harmonic transition-state theory on r2SCAN+rVV10//rev-vdW-DF2 gives the reaction Ta((CH3)3CN)(HN(CH3)2)(N(CH3)2)(NH2)* → Ta((CH3)3CN)(N(CH3)2)(NH2)* + HN(CH3)2* on N-terminated ε-TaN(10-11) (remark: the same calculation in rev-vdW-DF2 missed its lab check on barriers) a base-10 logarithm of the forward reaction rate constant in s⁻¹ at 200 °C of 8.0, a base-10 logarithm of the forward reaction rate constant in s⁻¹ at 300 °C of 9.0, a base-10 logarithm of the forward reaction rate constant in s⁻¹ at 400 °C of 9.8 and a log10(k_rev/s⁻¹) at 300 °C, per site at unit coverages of -4.4.

harmonic transition-state theory on RPBE//rev-vdW-DF2 predicts that the reaction SiBr2N(CH3)2* → N(CH3)2* + SiBr2* on Si/Ti-terminated C54-TiSi2(131) (axes a < b < c) (remark: a bond is so stretched that an adsorbate may be little more than its pieces; only an estimate, as no saddle converged; a reactant or product has no intact minimum; further bonds break past the saddle) has a base-10 logarithm of the forward reaction rate constant in s⁻¹ at 200 °C of 5.0, a base-10 logarithm of the forward reaction rate constant in s⁻¹ at 300 °C of 6.3 and a base-10 logarithm of the forward reaction rate constant in s⁻¹ at 400 °C of 7.3.

harmonic transition-state theory on r2SCAN+rVV10//rev-vdW-DF2 gives the reaction Co(tmeda)Cl2* → Co(tmeda)Cl* + Cl* on Co(0001) (tmeda: tetramethylethylenediamine) (remark: the same calculation in rev-vdW-DF2 missed its lab check on barriers; a bond is so stretched that an adsorbate may be little more than its pieces; the path may not begin at the reactant's pose; it probably has a faster way to split; no saddle was found on the path; further bonds break past the saddle) a base-10 logarithm of the forward reaction rate constant in s⁻¹ at 200 °C of 11.2, a base-10 logarithm of the forward reaction rate constant in s⁻¹ at 300 °C of 11.7 and a base-10 logarithm of the forward reaction rate constant in s⁻¹ at 400 °C of 12.0.

harmonic transition-state theory on rev-vdW-DF2 gives the reaction CoCp(CO)2* → Co(cyclo[CCHCHCHCH])(CO)2* + H* on Si-terminated CoSi2(111) precovered with 3.4 (Cp) per nm² (1.49 nm² cell) (remark: this method missed its lab check on clean surfaces' barriers; the barrier may be far too high, as the path may not begin at the reactant's lowest pose; the surface itself rearranges; the layer rearranges into a higher form than its reference, and a lower one may exist; the search may have missed a lower arrangement of the layer; may be too fast, as any rise to the separated fragments isn't counted) a base-10 logarithm of the forward reaction rate constant in s⁻¹ at 200 °C of -8.3, a base-10 logarithm of the forward reaction rate constant in s⁻¹ at 300 °C of -5.2, a base-10 logarithm of the forward reaction rate constant in s⁻¹ at 400 °C of -3.0 and a log10 of the reactive sticking probability at 300 °C, assuming no blocking by the layer of -17.2.

harmonic transition-state theory on rev-vdW-DF2 predicts that the reaction RuCl4* + H* → RuCl3* + HCl* on Al/Ru-terminated RuAl(110) (remark: this method missed its lab check on barriers; only an estimate, as no saddle converged) has a log10 of the forward reaction rate per site in s⁻¹ at unit coverages and 200 °C of -9.8, a log10 of the forward reaction rate per site in s⁻¹ at unit coverages and 300 °C of -5.3, a log10 of the forward reaction rate per site in s⁻¹ at unit coverages and 400 °C of -2.2 and a log10(k_rev/s⁻¹) at 300 °C, per site at unit coverages of 10.0.

harmonic transition-state theory on RPBE//rev-vdW-DF2 gives the reaction Ru(cyclo[C(CH2CH3)CCHCHCH])(dmpd)* → Ru(dmpd)* + cyclo[C(CH2CH3)CCHCHCH]* on Ru(10-15) (dmpd: 2,4-dimethylpentadienyl) (remark: an adsorbate's ring lies on the surface, and has nearly left its metal) a base-10 logarithm of the forward reaction rate constant in s⁻¹ at 200 °C of 8.3, a base-10 logarithm of the forward reaction rate constant in s⁻¹ at 300 °C of 9.2 and a base-10 logarithm of the forward reaction rate constant in s⁻¹ at 400 °C of 9.9.

harmonic transition-state theory on optB88-vdW//rev-vdW-DF2 gives the decomposition of surface-bound HCOOH to surface-bound HCOO and H on Mo(321) with 3.6 coadsorbed N(CH₃)₂ per nm² (lateral cell area: 1.11 nm²) (remark: the same calculation in rev-vdW-DF2 missed its lab check on clean surfaces' barriers) a base-10 logarithm of the forward reaction rate constant in s⁻¹ at 200 °C of 8.7, a base-10 logarithm of the forward reaction rate constant in s⁻¹ at 300 °C of 9.5, a base-10 logarithm of the forward reaction rate constant in s⁻¹ at 400 °C of 10.1 and a log10(k_rev/s⁻¹) at 300 °C, per site at unit coverages of -3.6.

harmonic transition-state theory on rev-vdW-DF2 gives SiH₄(ads) → SiH₃(ads) + H(ads) over Si-precovered (14.4 per nm²) Ru/Si-terminated RuSi(110) of the CsCl type (lateral cell area: 0.97 nm²) (remark: this method missed its lab check on clean surfaces' barriers; the surface itself rearranges) a base-10 logarithm of the forward reaction rate constant in s⁻¹ at 200 °C of 2.8, a base-10 logarithm of the forward reaction rate constant in s⁻¹ at 300 °C of 4.2, a base-10 logarithm of the forward reaction rate constant in s⁻¹ at 400 °C of 5.3, a log10(k_rev/s⁻¹) at 300 °C, per site at unit coverages of 1.2 and a log10 of the reactive sticking probability at 300 °C of -7.8.